## Rb2Hg2SnI4 (I4/mmm), (101) surface, 12.5 Å film
MACE-MPA-0 (machine-learned potential) results
surface energy: 0.06 J/m2

## La2Rh3Zn (10-10) (No. 194), 4.8 Å film
HSE06 results
remark: doubtful: it includes the strain energy of another functional's geometry
surface energy: 1.25 J/m2

## In2Al2PSb3 (010) (No. 8), 6.6 Å film
LDA results
remark: doubtful: it includes the strain energy of another functional's geometry
surface energy: 0.67 J/m2

## Ba2Cu2HfS5 (010) (No. 12), 3.9 Å film
HSE06 results
remark: doubtful: it includes the strain energy of another functional's geometry
surface energy: 0.40 J/m2

## FeCo2Ni2 (11-20) (No. 160), 6.1 Å film
MEAM (force field) results
surface energy: 2.10 J/m2

## YbNi4P2 (P42/mnm), (001) surface, 3.5 Å film
PBEsol results
surface energy: 2.00 J/m2

## Li6UO6 (R-3m), (10-11) surface, 10.3 Å film
r²SCAN+SOC results
surface energy: 0.52 J/m2

## SrMgPdGe2 (100) (No. 119), 4.3 Å film
PBEsol results
surface energy: 0.94 J/m2

## ScAlN2 (P4/nmm), (101) surface, 11.5 Å film
r2SCAN results
surface energy: 2.89 J/m2

## Al2SiSe (110) (No. 122), 4.0 Å film
MS-PBEl results
remark: doubtful: it includes the strain energy of another functional's geometry
surface energy: 0.57 J/m2

## SrTiF6 (strontium fluorotitanate) (No. 166), (11-20) facet, 7.2 Å film
PBEsol results
surface energy: 0.06 J/m2

## Hf4ZrC5 (110) (No. 87), 15.5 Å film
r2SCAN results
surface energy: 2.83 J/m2

## CaAuAs (P63mc), (11-20) surface, 6.6 Å film
HSE06 results
remark: doubtful: it includes the strain energy of another functional's geometry
surface energy: 0.60 J/m2

## CaMgY2 (110) (No. 123), 7.9 Å film
PBEsol results
surface energy: 0.88 J/m2

## Na2CrO4 (sodium chromate(VI)) (No. 121), (100) facet, 8.3 Å film
PBEsol results
surface energy: 0.29 J/m2

## TiNbNi2Zn2 (P-3m1), (10-10) surface, 14.7 Å film
HSE12 results
remark: doubtful: it includes the strain energy of another functional's geometry
surface energy: 2.40 J/m2

## NaMg2AlS4 (I-42m), (100) surface, 15.0 Å film
HSE06 results
surface energy: 0.76 J/m2

## SrMg2As2 (10-11) (No. 164), 6.8 Å film
PBEsol results
surface energy: 0.55 J/m2

## BaAgF6 (010) (No. 12), 11.5 Å film
PBEsol results
surface energy: 0.16 J/m2

## NbPtCu (11-20) (No. 187), 6.5 Å film
r2SCAN results
surface energy: 2.35 J/m2

## chalcopyrite CGSe (110) (No. 122), 7.9 Å film
PBEsol results
surface energy: 0.43 J/m2

## TiRu2Si (Fm-3m), (110) surface, 10.5 Å film
HISS results
remark: doubtful: it includes the strain energy of another functional's geometry
surface energy: 3.21 J/m2

## Ti3W3Al2 (R32), (10-10) surface, 8.2 Å film
SevenNet-l3i5 (machine-learned potential) results
surface energy: 2.65 J/m2

## Tl3In2I5 (110) (No. 12), 9.2 Å film
LDA results
remark: doubtful: it includes the strain energy of another functional's geometry
surface energy: 0.21 J/m2